Formula; Symmetry; Functional; Remark; Maximum zone-center phonon frequency (no LO-TO splitting) [cm-1]
KLiSi2O5; P21; r2SCAN meta-GGA; without LO-TO splitting; 1100
orthorhombic CuCNH2S2; P2_12_12_1, no. 19; r2SCAN meta-GGA; without LO-TO splitting; 3528
orthorhombic CoNiFrF6; Imma, no. 74; r²SCAN+U; without LO-TO splitting; 559
triclinic IrAgSr2O6; P-1, no. 2; r2SCAN meta-GGA; "has imaginary modes; without LO-TO splitting"; 676
Ca3AsCl3; Pm-3m; r²SCAN+rVV10; without LO-TO splitting; 249
CrGeMoO6; P42nm; r²SCAN+U; without LO-TO splitting; 815
trigonal Al2Mg2Se5; P-3m1, no. 164; r²SCAN+rVV10; without LO-TO splitting; 479
orthorhombic NaCa4B3O9; Ama2, no. 40; r2SCAN meta-GGA; without LO-TO splitting; 1316
trigonal Ag2CaTe2; P-3m1, no. 164; r²SCAN+rVV10; without LO-TO splitting; 180
orthorhombic Ga5P3Te3; Pmm2, no. 25; r²SCAN+rVV10; without LO-TO splitting; 378
rhombohedral Ti3Y4GeO14; R-3m, no. 166; r2SCAN meta-GGA; without LO-TO splitting; 781
YNbPt2Sn2; Pmn21; r2SCAN meta-GGA; without LO-TO splitting; 234